Computed values

α-Al$_2$O$_3$ (R$\bar{3}$c), H-C pair (H$_{\mathrm{i}}$–C$_{\mathrm{O}}$), charge 0, spin 1/2, about C1 symmetry, nucleus: Al with 5 O at 1.84 to 2.03 Å, 1 C at 1.97 Å and 1 H at 2.11 Å, 1.97 Å from the atom with the most spin; hybrid DFT (HSE06) (remark: the isotropic part lacks core polarization); principal ²⁷Al hyperfine coupling of smallest magnitude: 36.7 MHz; intermediate-magnitude principal value of the ²⁷Al hyperfine tensor: 37.4 MHz; largest-magnitude principal value of the ²⁷Al hyperfine tensor: 59.0 MHz
surface reaction HCO(ads) → CH(ads) + O(ads) on the Mo/N-terminated (001) plane of β-Mo$_2$N; rev-vdW-DF2 (remark: not checked against measurements); surface reaction energy ΔE, each adsorbate in its own cell: -0.97 eV
the first transition state in the aqueous cleavage of the Ge-N bond of Ge(OH)3-NH2 (a cluster model of the oxidised surface of a nitride of Ge) by acid hydrolysis with H3O⁺, 3 further explicit waters, etchant at 1 mol/L, associative path; at this point: Ge-O forms; ωB97M-V/SMD//B3LYP-D4; Ge-N Wiberg bond order (bond to the leaving group): 0.59; IAO-derived charge of the germanium center: 1.76 e; intrinsic atomic orbital (IAO) charge of the departing nitrogen: -0.74 e; Ge-O WBO (bond being formed): 0.07
2H-WSe2 (P63/mmc) with Ta on 2% of the W sites (3.2×10²⁰ cm⁻³), bulk layered crystal, periodic array of neutral dopants, at the undoped r2SCAN+rVV10 lattice, no spin-orbit coupling; LAK on r2SCAN+rVV10 geometries (remark: the same calculation in HSE06 missed its lab check); computed doping-induced band gap change between the host-like band edges: -0.028 eV
RhSi (Pnma), random substitution of rhodium by silicon, concentration 12% on the rhodium sublattice, 6.0 per 100 sites overall, frozen ions, orientationally averaged; r2SCAN + Kubo-Greenwood on PBEsol geometries (remark: not checked against measurements; the host has few or slow carriers, so it may be off severalfold; a cell changed shape, which a film might not allow); electrical resistivity in the T → 0 limit: 227 micro-ohm cm; residual resistivity per unit defect concentration: 38 μΩ cm per % of sites
missing O atom near the interface of amorphous HfO$_2$ with amorphous SiO$_2$, 0.3 Å into the amorphous HfO2 from interface 1, total charge 0, reaction: the O vacancy + H2 → 2 H on its cations; HISS (remark: one path at one site in one model; the H2 is bound to the site; the reactants have a lower arrangement; not checked against measurements); forward energy barrier: 0.28 eV; reaction energy, ΔE: -1.31 eV
adsorbed AlI$_3$ on Al/Co-terminated CoAl(110); rev-vdW-DF2 (remark: an adsorbate has partly split); shortest Al-Co distance (adsorbate Al, surface Co): 2.35 Å; shortest Al-Al bond length at the adsorbate/surface interface: 2.82 Å; shortest I-Co distance (adsorbate I, surface Co): 2.54 Å; shortest I-Al distance (adsorbate I, surface Al): 3.06 Å; longest Al-I bond length in the adsorbate: 3.16 Å
diamond-cubic Ge, O-vacancy pair (O$_{\mathrm{i}}$–V$_{\mathrm{Ge}}$), at the measured lattice, charge -1, spin 1/2, about Cs symmetry, nucleus: Ge with 4 Ge at 2.47 to 2.55 Å, 2.55 Å from the atom with the most spin; r2SCAN on HSE06 geometries (remark: probably depends on the cell's size; sensitive to the k-mesh; the isotropic part lacks core polarization); ⁷³Ge Fermi contact hyperfine interaction: -33.4 MHz; ⁷³Ge dipolar hyperfine constant T (A∥ = a$_{iso}$ + 2T): -1.91 MHz
HfO$_2$ (Pca2₁) doped with Zr at 75% of the cation sublattice, zero external stress, one special quasi-random Zr$_{24}$Hf$_8$O$_{64}$ cell, domain-wall-free switching with interchange of the spacer and polar layers; HSE06 on r2SCAN+rVV10 geometries (remark: not checked against measurements; may be too low, as this method's own top may lie elsewhere; another path to the same state is lower); polarization reversal barrier: 51.4 meV per formula unit
dissociation step *Mo(C$_2$H$_5$)F$_3$ → *MoF$_3$ + *C$_2$H$_5$ on the (110) facet of Mo; rev-vdW-DF2 (remark: this method missed its lab check); activation barrier relative to the adsorbed reactant: 0.48 eV
180°-twisted heterobilayer of PtSe$_2$ atop SnS$_2$ with the stacking sequence AbC AcB, stacking sequence read from the bottom up, capital letters denote anions, lattice-matched by strain; optB86b-vdW (remark: not checked against measurements); VB edge position relative to E$_{vac}$ on the upper side: -5.782 eV; vacuum-aligned CBM (top-side vacuum reference): -5.292 eV
rutile SnO$_2$, Ag replacing Sn (Ag$_{\mathrm{Sn}}$), lowest-energy configuration for each charge state; hybrid DFT (HSE06) (remark: the supercell may bias an open shell's anisotropy; not checked against measurements); thermodynamic transition level ε(0/-1) relative to the valence band maximum at a hydrostatic volumetric strain of -1.5%: 1.545 eV; thermodynamic transition level ε(0/-1) relative to the valence band maximum at a hydrostatic volumetric strain of +1.5%: 1.360 eV; (0/-1) charge transition level above the VBM at -2% biaxial strain in the (001) plane: 1.693 eV; (0/-1) charge transition level above the VBM at +2% biaxial strain in the (001) plane: 1.404 eV; (0/-1) charge transition level above the VBM at -1% strain under uniaxial stress along [100]: 1.473 eV; (0/-1) charge transition level above the VBM at +1% strain under uniaxial stress along [100]: 1.430 eV
vacancy-compensated Ga-doped Hf$_{0.5}$Zr$_{0.5}$O$_2$ (monoclinic, P21/c) with 6.25% Ga on cation sites and 1.56% vacancies on O sites, epitaxial constraint: polar phase (001), biaxial strain +2%, orientation of lowest energy for this phase, 1 SQS, Hf$_{15}$Zr$_{15}$Ga$_2$O$_{63}$; DFT-PBEsol (remark: not checked against measurements); total energy relative to the ferroelectric orthorhombic (Pca2_1) film: -79.7 meV per formula unit
LaRh2P2 (P4/nmm), r2SCAN structure; hybrid DFT (HSE06); specific Sharvin conductance, (001) plane: 0.231 ×10¹⁵ S/m²; specific Sharvin conductance, (100) plane: 0.452 ×10¹⁵ S/m²; specific Sharvin conductance, (110) plane: 0.435 ×10¹⁵ S/m²; specific Sharvin conductance, (101) plane: 0.425 ×10¹⁵ S/m²; specific Sharvin conductance, (111) plane: 0.420 ×10¹⁵ S/m²
cleavage of the GeI–Br bond in gas-phase GeBrI; PBE0-D3(BJ)//ωB97X-D3(BJ) (remark: not checked against measurements); BDE at 0 K: 3.39 eV
tetragonal P42/nmc ZrO$_2$ with Bi substituting 18.8% of the cation sites and charge-compensating vacancies on 4.69% of the O sites, 0 GPa, Zr$_{26}$Bi$_6$O$_{61}$ quasirandom supercell, single configuration; r2SCAN+rVV10 (remark: this method missed its lab check; the cell is held, and may deform if free); tr(ε^S)/3 (static, relative): 41.9; lowest principal clamped static permittivity ε^S: 32.2; intermediate principal static dielectric constant at constant strain: 39.0; highest principal component of the static clamped-strain permittivity: 54.6
single H atom on AlN(0001) whose outermost Al atoms carry NH$_2$ (75%) and NH$_3$ (25%), coverage of 1.00 nm⁻²; r2SCAN+rVV10 (remark: the program warned about an electronic state; a self-trapped state could be lower; the gap nearly closes, so it's sensitive to the cell and method; the slab has an unscreened polarization field); shortest adsorbate–surface H–N distance: 1.04 Å
wurtzite-type Al$_{0.75}$Sc$_{0.25}$N(0001) capacitor with N-terminated ZrN(111) electrodes at zero bias, single-domain film 8 cation planes thick, less abundant cation ordered in zigzag chains, ZrN in the rock-salt structure strained to match the film; r2SCAN+rVV10 (remark: not checked against measurements; an electrode reconstructed; an interface reacted); polarization along the film normal for the mid-film geometry at zero electric field, with respect to the layered hexagonal structure: 113.3 μC/cm²; D at the film center: 111.8 μC/cm²; mid-film ε$_⊥$ (vs. bulk clamped to the film's in-plane lattice): -0.3 %
amorphous phase of In-Ga-Zn-O with 1:1:2 cation stoichiometry, O atom (bonded to 2 Ga and 1 Zn; 2.69 Å from the defect) at an O vacancy holding two H (charge +2; as one H on metal and a hydroxyl; the missing O was bonded to 2 In and 2 Zn; nearest metals Zn at 1.8 Å, In at 2.1 Å, In at 2.4 Å, Zn at 3.0 Å and Ga at 3.4 Å); DFT (r2SCAN) (remark: such values missed their lab check; a learned potential made the glass); ¹⁷O quadrupole coupling constant (C_Q): 3.99 MHz; asymmetry parameter of the nuclear quadrupole interaction: 0.78
β-Si$_3$N$_4$, O-O pair (O$_{\mathrm{i}}$–O$_{\mathrm{i}}$), charge 0, C1 symmetry, atom: the defect's N, with 1 N and 1 Si as neighbours; DFT (r2SCAN) (remark: further local modes may be missing); highest single-atom vibrational wavenumber with all other atoms frozen: 1231 1/cm; ν̃_E (intermediate-stiffness axis, all other atoms fixed): 617 1/cm; single-atom vibrational frequency in the softest direction with all other atoms frozen: 447 1/cm
the gas-phase dissociative ionization e⁻ + Hacac → acac⁺ (rearranged) + H + 2 e⁻, parent molecule: acetylacetone (enol), acac: the neutral radical of the acetylacetonato ligand; PBE0-D3(BJ)//ωB97X-D3(BJ); thermochemical threshold at 0 K: 12.37 eV
interstitial O at the metastable form of the coincidence interface of Si-terminated NiSi2(111) with O-terminated α-quartz SiO2(0001), one solute per 0.88 nm² of interface, lattice-matched at 7:4 surface cells with a 19.1° twist, mismatch strain of 2.4% and 2.4% taken up by SiO$_2$; DFT (r2SCAN) (remark: not checked against measurements; an idealized interface, with no sites tried inside the SiO2; the partner has distorted; the clean interface may be only metastable); ground-state-site segregation energy from an interstitial site in bulk NiSi$_2$ (negative if energetically favourable): -3.38 eV
Au_4 on clean ZrN(100), energetically best mounded or standing shape; r2SCAN+rVV10 (remark: the program warned about an electronic state); shortest intracluster Au–Au distance: 2.70 Å; nearest-neighbor distance to a surface Zr atom: 2.73 Å; sum of the Bader charges of the cluster atoms: -2.21 e; net spin magnetisation of the cluster by Hirshfeld partitioning: 0.0 μB; E$_{adh}$, frozen free-cluster reference (positive = bound): 7.84 eV
amorphous phase of In-Ga-Zn-O with 10:1:1 cation stoichiometry, O atom (bonded to 2 In and 2 Zn; 3.07 Å from the defect) at an O vacancy holding one H (charge -1; as H on metal; the missing O was bonded to 3 In and 1 Zn; nearest metals In at 1.7 Å, In at 2.0 Å, In at 2.3 Å, In at 3.5 Å and In at 3.9 Å); HSE06 on r2SCAN geometries (remark: such values missed their lab check; a learned potential made the glass; it may ionize in a larger cell; metals trap two of the electrons, and in HSE06 such forms are almost never as stable as charge +1); ¹⁷O quadrupole coupling constant (C_Q): 1.18 MHz
hydrogen-passivated Si(100)-2×1 surface with one hydrogen atom on each dimer atom, etch step (*Si)2(*SiH)SiCl + HF(g) → (*Si)2SiClF + *SiH2 (HF breaking the Si-Si dimer bond), computational cell spanning 1.18 nm² in the surface plane; transition-state theory on rev-vdW-DF2//r2SCAN+rVV10 (remark: r2SCAN+rVV10 missed its lab check on barriers); log10 of the reaction rate per free site in s⁻¹ from the gas phase at 1 Torr and 25 °C: -16.7; log10 of the reaction rate per free site in s⁻¹ from the gas phase at 1 Torr and 250 °C: -8.2; log10 of the reaction rate per free site in s⁻¹ from the gas phase at 1 Torr and 600 °C: -3.5; decadic logarithm of the barrier-crossing rate constant in s⁻¹ from the adsorbed state at 25 °C: -12.0; decadic logarithm of the barrier-crossing rate constant in s⁻¹ from the adsorbed state at 250 °C: -1.5; decadic logarithm of the barrier-crossing rate constant in s⁻¹ from the adsorbed state at 600 °C: 4.2
aqueous complexation of [Ca(H$_2$O)$_9$]²⁺ by C$_6$H$_5$O$_7$³⁻ yielding [Ca(C$_6$H$_5$O$_7$)(H$_2$O)$_5$]⁻ plus 4 H$_2$O, ligand, in any protonation state: citrate; ωB97M-V/C-PCM//B3LYP-D4 with no outer waters (remark: the same calculation in ωB97M-V/SMD missed its lab check); log stability constant (log₁₀ K) at 25 °C: 23.0
atomic O adsorbed on Si-terminated NbSi2(10-12); RPBE//rev-vdW-DF2 (remark: the same calculation in rev-vdW-DF2 missed its lab check; the surface itself rearranges); ΔE$_{form}$ (ref. H$_2$O(g) and H$_2$(g)): -0.98 eV
wz-AlN:Mg,Hf with 16.7% Mg and 16.7% Hf as percentages of all cation sites, (0001) film, ε$_{xx}$ = ε$_{yy}$ = -3%, single SQS cell (Al$_{32}$Mg$_8$Hf$_8$N$_{48}$); r2SCAN+rVV10; mean Bader charge on Al atoms: 2.50 e; mean Bader charge on Mg atoms: 1.69 e; mean Bader charge on Hf atoms: 2.30 e; mean Bader charge on N atoms: -2.33 e
gas-phase ligand-exchange reaction IrCl(CO)$_3$ + BH$_3$ → IrH(CO)$_3$ + BH$_2$Cl; r2SCAN-D4//ωB97X-D3(BJ) (remark: not checked against measurements); H(products) − H(reactants) at 298 K: -34.3 kJ/mol
zinc-blende Si$_{0.5}$Ge$_{0.5}$, vacancy-C pair (V$_{\mathrm{Si}}$–C$_{\mathrm{Si}}$), an ordered alloy, charge +1, spin 1/2, about Cs symmetry, nucleus: Ge with 3 Si at 2.40 to 2.43 Å, 4.16 Å from the atom with the most spin; DD-PBE0 on HSE06 geometries (remark: sensitive to the k-mesh; the isotropic part lacks core polarization); ⁷³Ge Fermi contact hyperfine interaction: -64.2 MHz; ⁷³Ge dipolar hyperfine constant T (A∥ = a$_{iso}$ + 2T): -7.71 MHz
zirconium-alloyed HfO$_2$ in the tetragonal P42/nmc structure with the solute occupying 75% of cation positions and filling one by one the adjacent cation layers stacked along the a axis of the polar cell, relaxed lattice, Zr$_{24}$Hf$_8$O$_{64}$ simulation cell; HSE06 on r2SCAN+rVV10 geometries (remark: not checked against measurements); highest occupied energy level vs. that of the polar Pca2_1 polymorph, aligned on the anions: -0.20 eV; conduction band minimum relative to that of the polar Pca21 phase (aligned at the anions): -0.01 eV
C (Fd$\bar{3}$m), K on a lattice site (K$_{\mathrm{C}}$), charge state +1, 2 unpaired electrons, free-carrier scattering neglected; PBEsol (partly with r2SCAN force constants) + T-matrix and Boltzmann transport (remark: the same calculation in r2SCAN missed its lab check on dopants that give free carriers; leaves out scattering by the defect's spin or reorientation; from a small supercell, whose images affect the defect strongly; rough, as it relaxed to another structure than r2SCAN's; that move may be an artifact of one k-point; rough, as its distortion may be an artifact of one k-point); threshold defect concentration (10% decrease in lattice thermal conductivity κ$_{lat}$, 300 K): 1.2e+18 cm⁻³; threshold defect concentration (50% decrease in lattice thermal conductivity κ$_{lat}$, 300 K): 1.8e+19 cm⁻³